With transition-state theory on r2SCAN+rVV10 (no better than guessing on published processes), we obtain for the initial uptake of RuO4 after the inhibitor (dimethylamino)trimethylsilane (100 Pa; a full layer wherever it stays) on bare TiN(100) versus amorphous SiO2 with 4.1 OH per nm² (precursor at 10 Pa) (remark: this method missed its lab check on sticking probabilities; first steps on ideal surfaces, not a film's selectivity; one patch of a glass that a learned potential made; the slab has a lower form; this approach missed its lab check on selectivity; uptake on SiO2 may be too high; uptake on TiN(100) may be too high) a log10(rate on TiN(100) / rate on SiO2) at 150 °C of 13.4 and a log10(rate on TiN(100) / rate on SiO2) at 250 °C of 11.5.